Computed values

An In atom (bonded to 5 O; 2.90 Å from the defect) at an O vacancy holding two H (charge +2; as one H on metal and a hydroxyl; the missing O was bonded to 4 In; nearest metals In at 2.1 Å, In at 2.2 Å, In at 2.3 Å, In at 2.7 Å and In at 3.6 Å) in a-InGaZnO (In:Ga:Zn = 4:1:1) was studied in DFT (r2SCAN) (remark: such values missed their lab check, which had only other elements; a learned potential made the glass; includes a lasting rearrangement of the glass; the sign means little, as η is near 1), where its QCC C_Q for In-115 equals 287 MHz and its η (EFG) equals 0.96.
Within DFT (r2SCAN), the (11-20) twin boundary in WC-type WC is found to have a distance from the centre of the largest interstitial void to the nearest atomic nucleus of 1.90 angstrom.
diffusion of the pair of substitutional Cr and a vacancy on Al sites along the (10-14) twin boundary in corundum Al2O3 (defect charge -3) was studied in hybrid DFT (HSE06) (remark: not checked against measurements; no finite-size charge correction; the two grains differ in potential), where its migration energy along [-12-10] equals 2.49 eV, its migration energy along [-2021] equals 2.34 eV and its minimum migration barrier over directions, relative to the bulk value equals -0.63 eV.
Within CCSD(T)//ωB97X-D3(BJ), the gas-phase dissociative electron attachment e⁻ + RuOCl → RuO⁻ + Cl (remark: not checked against measurements; some of this molecule's thresholds have a large triples correction; a ground state's spin is unsure) is found to have a thermodynamic threshold energy at 0 K of 2.16 eV.